DFT results

Li2Sn2Se3 (C2/m, #12) | optB88-vdW | mean atomic volume 25.1 A^3/atom
MgZnCu2N (P4/mmm) | TM | mean atomic volume 13.2 A^3/atom
Ag12In3Au (Im-3m) | r2SCAN meta-GGA | E_f -0.05 eV atom⁻¹
Cd3Zn3Se5Te (P3m1, #156), +1.6% biaxial strain in the (0001) plane | r2SCAN meta-GGA | calculated minimum direct band gap 0.956 eV
Sc4Sb2PSe (P4/mmm, #123) | r2SCAN meta-GGA | mean atomic volume 22.6 A^3/atom
wurtzite GaP, at 2 GPa | GLLB-SC (remark: doubtful) | electron effective mass 0.19 m_e [measured: GaP (F-43m): electron mass 0.254 m_e (n-type, cyclotron mass, B along [100], pulsed-field cyclotron resonance)]
ZrRuSi (P-62m, #189), +4.5% uniaxial strain along [11-20] | DFT (PBEsol) (remark: doubtful: the k-mesh, or the interpolation on it, may be too coarse) | optical reflectance for 589 nm light 54.28 % | index of refraction at 589 nm 4.173 | extinction coefficient k at 589 nm 3.123
Cd4HgZnTe6 (P3m1, #156), +1% uniaxial strain along [0001] | DFT (PBEsol) (remark: doubtful: the gap is so narrow that the bands may be inverted) | electron effective mass 0.03 m_e